Task: estimate the DFT-PBEsol result for Sn3PbSeS3 (space group P4/mmm).
Answer: Debye temperature from elastic constants 256.9 K

Task: estimate the rigid-ion Morse (force field) result for Ca4Ti2SiGeO12 (space group I4/mmm).
Answer: Debye temperature from elastic constants 767.9 K